Calculations on C in an interstitial position (C_i) in monoclinic HfO2 (space group P2_1/c) (μ_tot(q = +4) = 0 μB, μ_tot(q = +3) = 1 μB, q = +3 in a metastable atomic configuration) with DD-r2SCAN (remark: one charge is never the lowest (negative U); such values missed their lab check) yield an E(q = +4, R_eq of q = +3) − E(q = +4, R_eq of q = +4) of 1.32 eV, a Huang–Rhys factor S for relaxation in charge state +4 from the geometry of charge state +3 of 40, an effective phonon frequency ħΩ for charge state +4 in the +4/+3 configuration coordinate diagram of 28 meV and an effective phonon frequency ħΩ for charge state +3 in the +4/+3 configuration coordinate diagram of 28 meV.